## a free-standing (112) film of 8 cation layers cut from tetragonal (P42/nmc) HfO2, indexed on a 3.6 × 3.6 × 5.2 Å cell, 1×2 cell, bare
r2SCAN+rVV10 results
remark: not checked against measurements; it may have no barrier to the lower form; only metastable; the k-mesh can miss a band edge
mean ionization potential (IP) of the top and bottom surfaces: 6.34 eV
E_vac − E_CBM averaged over both faces: 2.22 eV
theoretical E_g (counting any surface states): 4.12 eV

## unsupported (100) nanosheet comprising 6 cationic layers of orthorhombic Pca21-HfO₂, polar axis c, 1×2 cell, bare, doped with 1 Ti for Hf per 51 Å² cell, dopants in the middle layers
one-shot HSE06 on r2SCAN+rVV10 orbitals and geometries results
remark: not checked against measurements; the doped film is only metastable; the k-mesh can miss a band edge
higher of the two faces' vacuum levels minus the valence band edge energy: 8.43 eV
ionization energy (IE) on the side with the lower vacuum energy: 8.33 eV
electron affinity E_ea of the termination with the higher vacuum energy: 3.63 eV
electron affinity of the surface with the lower vacuum level: 3.53 eV
theoretical E_g (counting any surface states): 4.80 eV

## free-standing α-Ga₂O₃(101̄0) slab (corundum, R3̄c) with 6 cation layers, 5.0 x 5.0 x 13.4 Å reference cell for hkl, uncovered surfaces
r2SCAN+rVV10 results
remark: not checked against measurements; the k-mesh can miss a band edge
mean ionization potential (IP) of the top and bottom surfaces: 7.31 eV
E_vac − E_CBM averaged over both faces: 4.66 eV
theoretical E_g (counting any surface states): 2.65 eV

## substrate-free Hf₀.₅Zr₀.₅O₂ film 7 cation layers thick, cut parallel to the (001) plane of the tetragonal P42/nmc crystal, orientation given in the axes of a 3.6 × 3.6 × 5.2 Å cell, Hf planes alternating with Zr planes, both faces clean
r2SCAN+rVV10 results
remark: not checked against measurements; the k-mesh can miss a band edge
mean ionization potential (IP) of the top and bottom surfaces: 7.61 eV
E_vac − E_CBM averaged over both faces: 3.55 eV
theoretical E_g (counting any surface states): 4.06 eV